DFT results

pentaniobium trisilicide (Nb5Si3) (space group No. 193), antimony on the niobium site (8-fold site), site fraction 1/20
functional: r2SCAN+rVV10
near-Fermi-level density of states (DOS, window half-width ≈ 0.4 eV): 0.655 states/eV per atom

MgRh3In2 (space group P-3m1), Zn substituting for In, 1 in 12
functional: HISS
near-Fermi-level density of states (DOS, window half-width ≈ 0.4 eV): 0.241 states/eV per atom